First-principles data

## TlNbF6 (Fm-3m)
DFT-r2SCAN results
magnetic moment per atom: 0.00 Bohr magnetons per atom

## MgIrAs2Se6 (Pbca)
r²SCAN+rVV10 results
theoretical density: 6.53 g/cm³
formation energy with respect to competing phases: 101 meV/atom
E_coh per atom: 3.60 eV per atom

## NbCr2C2 (P-3m1)
DFT-r2SCAN results
maximum on-site magnetic moment: 2.09 Bohr magnetons
μ_0M_s: 0.00 T
magnitude of the spin polarisation of the Fermi-level density of states: 0.00 %
energy by which FM order is favored over the best competing order: -134 meV per magnetic atom

## Ba2Fe3O7 (Cmc21)
DFT-r2SCAN results
magnetic moment per atom: 0.00 Bohr magnetons per atom

## V2AuGe (Pmmn)
DFT-r2SCAN results
maximum on-site magnetic moment: 1.95 Bohr magnetons
μ_0M_s: 0.00 T
magnitude of the spin polarisation of the Fermi-level density of states: 0.00 %

## BeNiAlO4 (P21/c)
DFT-HSE06 results
enthalpy of formation: -2.31 eV per atom

## TiFe4ZnSi2(001) surface (P4/mmm)
DFT-r2SCAN results
E_surf: 2.18 J m⁻²

## rhombohedral La2Co7
DFT-r2SCAN results
theoretical energy band gap: 0.00 eV